First-principles data

Within DD-PBE0, BaSr2AlO4F (space group I4/mcm) is found to have a calculated electronic band gap of 7.36 eV.
vanadium tin germanide (V₃SnGe₅) (space group C2, #5) was studied in DFT-HSE06, where its calculated electronic band gap equals 0.00 eV.
Within DFT-HSE06, Hf2Ru2SiGe3 (space group Amm2) (on the lattice of Hf2Ni2SiGe3) is found to have a calculated electronic band gap of 0.00 eV.
Within HSEsol, cobalt platinum nickel silicide (CoPtNi₄Si₆) (space group Pmm2, #25) is found to have a calculated electronic band gap of 0.00 eV.
Within revPBE0, Si₃H₁₂AlN (space group R3m, #160) is found to have a calculated electronic band gap of 6.40 eV.
Within DFT-r2SCAN, the Li-Pd-Ga-Sn compound Li₃PdGa₃Sn₂ (space group P6̄2m, #189) is found to have a calculated electronic band gap of 0.00 eV.
Within DFT (LDA), HfTi₃C₃Si (space group R3m, #160) (uniaxial [0001] strain of +0.5%) is found to have a calculated electronic band gap of 0.00 eV.
Experiment gives CdS0.6Te0.4 (alloy) an optical gap of 1.54 eV (film, direct allowed transition, Tauc plot). Cd₅S₃Te₂ (space group Imm2, #44) ((010)-plane biaxial strain: +1.5%) was studied in DFT-PBEsol (remark: doubtful: two programs disagree under PBEsol), where its calculated electronic band gap equals 0.22 eV.
Pb₃ZnTaNbO₉ (space group P3m1, #156) was studied in DFT (LDA), where its calculated electronic band gap equals 2.98 eV.
Within DFT-r2SCAN, Sn₅Se₃Te₂ (space group C2/m, #12) (1.5 GPa) is found to have a calculated electronic band gap of 0.00 eV.
Ga₃B₃As₄Sb₂ (space group P3m1, #156) (-3.6% biaxial (0001) strain at constant perpendicular cell length) was studied in DFT-HSE06, where its calculated electronic band gap equals 0.00 eV.
Within DFT-HSE06, AgFe₂SbTe₄ (space group I4̄2m, #121) (remark: not the ground state; doubtful) is found to have a calculated electronic band gap of 0.63 eV.